PBEsol+D3 predicts that COTe (R3m) has a lowest zone-center optical phonon frequency (negative if imaginary) of 85.08 cm^-1. DFT-PBEsol predicts that Cu2InMnSe4 (I-42m) has a V/N of 22.6 Å3/atom. vdW-DF gives lithium calcium silver chloride (LiCa2AgCl6) (R3) (pressure: 1 GPa) a directionally averaged hole effective mass (harmonic mean) of 3.474 m₀. hybrid DFT (HSE06) gives chalcopyrite ZnSiAs2 (I-42d) (+3.6% uniaxial strain along [001]) a mean transverse normal strain of -1.080 %. mBEEF gives the Ti-Mo-Ru compound Ti2Mo2Ru (I4/mmm) (+2.4% axial strain in the [100] direction) a V/N of 15.2 Å3/atom. DFT (r2SCAN) predicts that Sn (C2/m) has a lowest zone-center optical phonon frequency (negative if imaginary) of 27.99 cm^-1. r2SCAN+D3(BJ) gives C4H6Cl10Ge4 (P-1) (remark: doubtful) a CBM effective mass of 1.81 m₀. DFT (r2SCAN) gives Rb4AuI2Cl (P-1) a ΔH_f of -1.52 eV per atom. MACE-MPA-0 (machine-learned potential) gives calcium mercury selenide (Ca4HgSe5) (R-3m) (remark: without LO-TO splitting) a top zone-centre optical mode of 249 cm^-1. hybrid DFT (HSE06) gives RbPH (P1) (fixed CsPH cell) a mean nearest-neighbour distance of 1.977 Å and a mean first-shell distance ⟨R⟩ for the Rb site of 3.524 Å. DFT-PBEsol gives the Ta-Ti compound TaTi2 (Fd-3m) a lowest zone-center optical phonon frequency (negative if imaginary) of -54.20 cm^-1. WC predicts that titanium niobium carbide (Ti3Nb2C4) (C2/m) (biaxial ε_∥ = -2.4%, (010) plane) has an average DOS within approximately ±0.2 eV of the Fermi level of 0.351 states/eV per atom. DFT-PBEsol gives the Co-Fe compound CoFe6 (R-3m) a V/N of 9.9 Å3/atom. GW (G₀W₀@r2SCAN) predicts that CO2 (P4_2/mnm) (pressure: 2 GPa) has a computed minimum direct band gap of 11.29 eV. DFT-PBEsol gives TaGeW2Si2 (Amm2) (fixed HfGeW2Si2 cell) an average DOS within approximately ±0.2 eV of the Fermi level of 0.555 states/eV per atom. HISS+SOC gives indium bismuth selenide (InBi4Se7) (P-3m1) (biaxial ε_∥ = +2%, (0001) plane) (remark: doubtful: the average over energy may be far from the value at the Fermi level itself, and can even change the other way) an average DOS within approximately ±0.4 eV of the Fermi level of 0.262 states/eV per atom.